Crystal & Space group & Method & Result \\
\hline
UEu3O6 & R-3 & DFT-r2SCAN & NN U–O separation 2.16 Å; NN Eu–O separation 2.37 Å \\
ReRb2O2F4 & Cmc21 & DFT-r2SCAN & NN Re–O separation 1.73 Å; NN Re–F separation 1.92 Å; NN Rb–F separation 2.82 Å \\
BaLaPd2Sn4 & Amm2 & DFT-r2SCAN & NN Pd–Sn separation 2.59 Å; NN La–Sn separation 3.52 Å; NN Ba–Sn separation 3.57 Å \\
SnAs4Se7 & P-3m1 & r2SCAN+rVV10 & NN As–Se separation 2.62 Å; NN Sn–Se separation 2.91 Å \\
CuBa2IO6 & I4/mmm & DFT-r2SCAN & NN I–O separation 1.94 Å; NN Cu–O separation 2.13 Å; NN Ba–O separation 2.90 Å \\
Fe3Zr2Ge & P63/mmc & DFT-r2SCAN & minimum Fe–Fe interatomic distance 2.44 Å; NN Fe–Ge separation 2.56 Å; NN Zr–Fe separation 2.94 Å \\
Rh3LaGeB & Cmcm & DFT-r2SCAN & NN Rh–B separation 2.05 Å; NN Rh–Ge separation 2.40 Å; NN La–Rh separation 2.95 Å \\
BaSb2Se4 & P21/c & r2SCAN+rVV10 & NN Sb–Se separation 2.56 Å; NN Ba–Se separation 3.28 Å \\
Np2AgRb3S6 & C2/m & r2SCAN+rVV10 & NN Np–S separation 2.71 Å; NN Ag–S separation 2.83 Å; NN Rb–S separation 3.23 Å \\
TmTl3Se3 & P21/m & r2SCAN+rVV10 & NN Tm–Se separation 2.80 Å; NN Tl–Se separation 2.99 Å \\
V5Ir4Pd & P4/mmm & DFT-r2SCAN & NN V–Ir separation 2.65 Å; minimum Pd–Pd interatomic distance 2.73 Å \\
AlCuCaGe2 & I-4m2 & DFT-r2SCAN & NN Al–Ge separation 2.52 Å; NN Cu–Ge separation 2.52 Å; NN Ca–Ge separation 3.19 Å \\
Mn2NbV3O12 & Pm & r2SCAN+U & NN V–O separation 1.66 Å; NN Nb–O separation 1.82 Å; NN Mn–O separation 2.05 Å \\
RhRa3O6 & C2/m & DFT-r2SCAN & NN Rh–O separation 1.93 Å; NN Ra–O separation 2.62 Å \\
OsLaNaH6 & F-43m & DFT-r2SCAN & NN Os–H separation 1.71 Å; NN La–H separation 2.59 Å; NN Na–H separation 2.59 Å \\
AuPt2Mg3GdLa2 & Amm2 & DFT-r2SCAN & NN Mg–Au separation 2.75 Å; NN Mg–Pt separation 2.91 Å; NN Gd–Pt separation 3.06 Å; NN La–Pt separation 3.10 Å \\
CaYbAsCl & R3m & r2SCAN+rVV10 & NN Yb–As separation 2.83 Å; NN Ca–As separation 2.86 Å; NN Yb–Cl separation 3.00 Å \\
PtPdLa2P2 & P-6m2 & DFT-r2SCAN & NN Pd–P separation 2.45 Å; NN Pt–P separation 2.45 Å; NN La–Pd separation 3.18 Å \\
HgZn2In2Cl6 & P-1 & r2SCAN+rVV10 & NN Zn–Cl separation 2.23 Å; NN In–Cl separation 2.98 Å; NN Hg–In separation 3.11 Å \\
RaCe2VO5 & Immm & r2SCAN+U & NN V–O separation 2.00 Å; NN Ce–O separation 2.38 Å; NN Ra–O separation 3.01 Å \\
UOCl & R-3m & r2SCAN+rVV10 & NN U–O separation 2.31 Å; NN U–Cl separation 2.91 Å \\
Y2NiRuO6 & P21/c & r2SCAN+U & NN Ru–O separation 1.96 Å; NN Ni–O separation 2.04 Å; NN Y–O separation 2.25 Å \\
Ga8Au3Mg3 & Immm & DFT-r2SCAN & minimum Ga–Ga interatomic distance 2.47 Å; NN Au–Ga separation 2.64 Å; NN Mg–Au separation 2.95 Å; NN Mg–Ga separation 3.06 Å \\
PuCuCaSe3 & Cmcm & DFT-r2SCAN & NN Cu–Se separation 2.43 Å; NN Pu–Se separation 2.90 Å; NN Ca–Se separation 3.01 Å \\
Mo6Th2SrK2O24 & P-1 & DFT-r2SCAN & NN Mo–O separation 1.72 Å; NN Th–O separation 2.27 Å; NN Sr–O separation 2.49 Å; NN K–O separation 2.61 Å \\
RhLaSbO & P4/nmm & DFT-r2SCAN & NN La–O separation 2.41 Å; NN Rh–Sb separation 2.59 Å \\
InRh3Sc2 & P-3m1 & DFT-r2SCAN & NN Sc–Rh separation 2.72 Å; NN Rh–In separation 2.76 Å \\
BiGaLaSb & C2221 & r2SCAN+rVV10 & minimum Ga–Ga interatomic distance 2.59 Å; NN Ga–Sb separation 2.77 Å; minimum Bi–Bi interatomic distance 3.14 Å; NN La–Sb separation 3.33 Å \\
Pa2SrF11 & Ibam & DFT-r2SCAN & NN Pa–F separation 2.14 Å; NN Sr–F separation 2.50 Å \\
Ba2CaPt4Sb3 & P-4m2 & r2SCAN+rVV10 & NN Pt–Sb separation 2.65 Å; NN Ca–Pt separation 2.80 Å; NN Ba–Pt separation 3.50 Å \\
CuLaSe2 & P3m1 & r2SCAN+rVV10 & NN Cu–Se separation 2.42 Å; NN La–Se separation 2.93 Å \\
Ag3SiSe4 & I-42m & r2SCAN+rVV10 & NN Si–Se separation 2.28 Å; NN Ag–Se separation 2.60 Å \\